- zinc-blende Si0.5Ge0.5 [F-43m, #216], missing germanium atom, an ordered alloy, charge -1, spin 1/2, about Cs symmetry, nucleus: Ge with 4 Si at 2.40 to 2.47 Å, 5.62 Å from the atom with the most spin: HSE06 hybrid DFT (remark: a lower, rearranged state exists; the state is in doubt; the ground state is unsure; the isotropic part lacks core polarization) isotropic component of the germanium-73 hyperfine tensor -24.8 MHz, ⁷³Ge axial hyperfine parameter b (defined by A∥ = a + 2b) -2.94 MHz
- diamond-cubic Ge [Fd-3m, #227], complex formed by a germanium vacancy and a germanium vacancy, at the measured lattice, charge -2, spin 1, about C2h symmetry, nucleus: Ge with 4 Ge at 2.45 to 2.52 Å, 2.52 Å from the atom with the most spin, mean of 4 alike: PBEsol on HSE06 geometries (remark: the ground state is unsure; probably depends on the cell's size; the isotropic part lacks core polarization) isotropic component of the germanium-73 hyperfine tensor -4.41 MHz, ⁷³Ge axial hyperfine parameter b (defined by A∥ = a + 2b) -0.78 MHz
- tetragonal GeO2, substitutional aluminum impurity at the germanium site, charge 0, spin 1/2, about Cs symmetry, nucleus: Ge with 6 O at 1.83 to 2.02 Å, 2.02 Å from the atom with the most spin: PBEsol on HSE06 geometries (remark: the isotropic part lacks core polarization) isotropic component of the germanium-73 hyperfine tensor 4.71 MHz, ⁷³Ge axial hyperfine parameter b (defined by A∥ = a + 2b) 0.10 MHz